Calculated properties

Compound, Space group, Case, Functional, Remark, Result
orthorhombic Co₂SrO₃, "Cmmm, #65", -, r²SCAN, doubtful, largest spin moment on one atom 1.239 μB
monoclinic BiScO₄, "C2/c, #15", -, HSE, -, formation energy -1.92 eV/atom
monoclinic MgGeP₂O₈, "C2/m, #12", -, r²SCAN+D3(BJ), -, formation energy -2.42 eV/atom
zinc-blende BeS, "F-43m, #216", +2% uniaxial deformation along [110], DFT-LDA, -, volume 14.0 Å³/atom
orthorhombic SeO₂, "Pmc2₁, #26", +1% uniaxial deformation along [010], HSE06+D3, -, theoretical band gap 5.19 eV
tetragonal AuPtPd₂, "P4/mmm, #123", -, PET-OMat-S (machine-learned potential), -, lowest optical phonon at the zone centre (negative if imaginary) 67.17 cm⁻¹
orthorhombic MoNb, "Cmmm, #65", -, DFT-LDA, -, formation energy -0.09 eV/atom
rhombohedral AlMg₃ScO₆, "R3m, #160", -, rigid-ion Morse (force field), -, shear modulus (Hill average) 50.84 GPa; Young's modulus (Hill average) 137.8 GPa; elastic constant C11 230.3 GPa; elastic constant C12 135.0 GPa; elastic constant C13 109.2 GPa; elastic constant C33 266.0 GPa
Mn4Rh4BiSb3, P-43m, -, GGA-PBEsol, -, net magnetic moment 1.09 μB/atom
trigonal HgCd₃STe₃, "P3m1, #156", -1% uniaxial deformation along [11-20], HSE, -, theoretical smallest direct gap 0.331 eV
monoclinic CaGeAs₂O₈, "C2/m, #12", -, HSE, -, theoretical band gap 4.74 eV
rhombohedral Zn₃Hg₂Mg₂Te₇, "R3m, #160", -, PBEsol0+SOC, -, theoretical smallest direct gap 1.580 eV
monoclinic Si₂GeSn, "Cm, #8", "-1.5% uniaxial deformation along [010], cell otherwise fixed", r²SCAN, -, mean distance to the nearest neighbour 2.433 Å; shortest distance from Si to its first shell of neighbours 2.359 Å; longest distance from Si to its first shell of neighbours 2.569 Å
orthorhombic CdHgBeO₃, "Imm2, #44", -, HSE, -, theoretical band gap 0.84 eV
rhombohedral Bi₂Sr₃O₈, "R-3m, #166", -, GGA-PBEsol, -, theoretical band gap 1.18 eV
tetragonal YOBr, "P4/nmm, #129", at the lattice parameters of LaOBr, evGW0@PBEsol, -, theoretical smallest direct gap 5.737 eV
tetragonal AgLaTe, "P4/nmm, #129", -0.75% uniaxial deformation along [100], r²SCAN, -, "density of states within about 0.2 eV of the Fermi level 0.229 states/eV per atom; energy relative to the unstrained cell 0.241 meV/atom; uniaxial stress, positive in tension -0.322 GPa"
VMo4, R-3m, -, PET-OMAD-S (machine-learned potential), -, lowest optical phonon at the zone centre (negative if imaginary) 204.0 cm⁻¹
Ba2Al3GaO8, P1, -, HSE, -, mean electron effective mass 0.44 m_e
trigonal In₃P₂, "P-3m1, #164", -, r²SCAN, -, formation energy 0.02 eV/atom
tetragonal NiGe, "P4/nmm, #129", at the lattice parameters of NiSi, DFT-LDA, -, density of states within about 0.2 eV of the Fermi level 0.272 states/eV per atom; mean Fermi velocity 6.644 10⁵ m/s
rhombohedral WIn₆O₁₂, "R-3, #148", +3% isotropic strain within the (0001) plane, B3LYP, -, theoretical band gap 3.76 eV
orthorhombic B₄P₃Sb, "Amm2, #38", -, r²SCAN, -, volume 13.2 Å³/atom
SrMgCuSi2, I-4m2, -, GGA-PBEsol, -, bulk modulus 70 GPa